Calculated properties

SevenNet-l3i5 (machine-learned potential) run on CsAgO (space group I4/mmm), I4/m before relaxation finished: energy relative to the I4/mmm structure = 0.00 meV/atom
optB86b-vdW run on TiSi (space group Cmmm), +0.5% biaxial strain in the (010) plane finished: lowest optical phonon at the zone centre (negative if imaginary) = 137.4 cm⁻¹
Tersoff (force field) run on GeSi2 (space group I-4m2), biaxial ε∥ = +0.5%, (001) plane finished: energy relative to the unstrained cell = 0.481 meV/atom, mean in-plane stress, positive in tension = 0.736 GPa
LAK run on ZrGa3 (space group Pm-3m) (remark: doubtful) finished: density of states within about 0.2 eV of the Fermi level = 0.458 states/eV per atom, mean Fermi velocity = 7.459 10⁵ m/s